DFT results

- gaseous OsO2F2, name: difluorodioxoosmium: ωB97M-V//ωB97X-D3(BJ) Os 5d character of the orbital vacated on vertical ionization 58 %, F 2p character of the orbital vacated on vertical ionization 20 %, O 2p character of the orbital vacated on vertical ionization 14 %, Os 6s character of the orbital vacated on vertical ionization 6 %, rms radius of the hole orbital for vertical ionization 1.4 angstrom
- gaseous OsI, name: osmium monoiodide: ωB97M-V//ωB97X-D3(BJ) (remark: not a one-electron transition, so may not be a spectrum's first strong band) Os 5d character of the orbital vacated on vertical ionization 79 %, I 5p character of the orbital vacated on vertical ionization 20 %, rms radius of the hole orbital for vertical ionization 1.6 angstrom
- gaseous OsH3, name: osmium trihydride: ωB97M-V//ωB97X-D3(BJ) Os 5d character of the orbital vacated on vertical ionization 100 %, rms radius of the hole orbital for vertical ionization 1.1 angstrom